{"compound": "orthorhombic ScCuSrTe2Se", "space_group": "No. 63", "system": "at a temperature of 600 K", "method": "r²SCAN+rVV10", "cubic forces at classical thermal displacements percent of harmonic": 30, "four phonon percent of heat carrying phonons scattering": 16, "tunnelling percent of conductivity": 19}
{"compound": "monoclinic InSiS3", "space_group": "No. 12", "system": "at a temperature of 300 K", "method": "r²SCAN+rVV10", "median speed (heat carriers along the worst direction) [km/s]": 1.6, "median lifetime (heat carriers along the worst direction) [ps]": 29}
{"compound": "ilmenite NaSbO3", "space_group": "R-3", "method": "r2SCAN meta-GGA", "highest phonon frequency [cm-1]": 693, "highest longitudinal phonon frequency at gamma [cm-1]": 693, "mean phonon frequency [cm-1]": 366, "Debye temperature of the mean phonon frequency [K]": 702, "widest phonon gap [cm-1]": 88, "zero point energy [meV/atom]": 68.1}
{"compound": "tetragonal AlFeCo2", "space_group": "No. 123", "method": "DFT (PBEsol)", "phonon-limited resistivity at 300 K [μΩ cm]": 5.3}
{"compound": "tetragonal Al2AuCuTe4", "space_group": "No. 82", "system": "conduction electrons", "method": "HSE06 with spin–orbit coupling", "Seebeck coefficient at 900 K (doping 1e+18 per cm³) [μV/K]": -440, "Seebeck coefficient at 900 K (doping 1e+19 per cm³) [μV/K]": -265, "Seebeck coefficient at 900 K (doping 1e+20 per cm³) [μV/K]": -184}
{"compound": "tetragonal AgLa5S8", "space_group": "No. 82", "system": "mobile holes (h⁺)", "method": "HSE06 with spin–orbit coupling", "Seebeck coefficient at 300 K (doping 1e+18 per cm³) [μV/K]": 618, "Seebeck coefficient at 300 K (doping 1e+19 per cm³) [μV/K]": 419, "Seebeck coefficient at 300 K (doping 1e+20 per cm³) [μV/K]": 224, "Seebeck coefficient at 300 K (doping 1e+21 per cm³) [μV/K]": 54}
{"compound": "trigonal VMgBaF6", "space_group": "No. 163", "method": "r²SCAN+U and HSE06", "static permittivity": 6.5}
{"compound": "Ta4CoP", "space_group": "P4/mcc", "method": "r2SCAN meta-GGA", "plasma energy (a) [eV]": 1.9, "plasma energy (c) [eV]": 2.2}